Simulation summary

crystal; space group; case; functional; result
tetragonal Ag1 Rh4 Sn3 Sr2; P-4m2; -; r²SCAN; "lattice constant a 4.467 Å; lattice constant c 10.91 Å"
two-layer pseudowollastonite (calcium metasilicate); -; Sb(Ca) (site 2 of 2), 1 in 6; r²SCAN; "lattice constant a 11.56 Å; lattice constant b 7.038 Å; lattice constant c 10.69 Å; mean distance from the doped site to its 8 nearest neighbours 2.774 Å; change in volume per atom 2.246 %"